DFT results

| crystal | symmetry | case | functional | remark | result |
|---|---|---|---|---|---|
| W2Mo2SSe7 | P3m1 | -2.4% biaxial strain in the (0001) plane | r²SCAN | - | calculated Eg^dir 1.212 eV |
| PbSe | Fm-3m | on the lattice of PbS | PBE | - | average nearest-neighbor distance 3.004 Å; average distance from the Se site to its 6 nearest neighbors 3.004 Å |
| InLiO2 | #166 | - | PET-OMAD-S (machine-learned potential) | without LO-TO splitting | top zone-centre optical mode 470 cm⁻¹ |
| Cu3InO2 | #67 | - | PBEsol | - | E_form -0.39 eV/atom |